{"compound": "Ba4Pd8As4Bi3Sb", "space_group": "Amm2", "method": "MS-PBEl", "remark": "doubtful: it includes the strain energy of another functional's geometry", "BaPd2AsSb–BaPd2AsBi mixing energy (I4/mmm endmembers as reference) [meV per atom]": 0.034}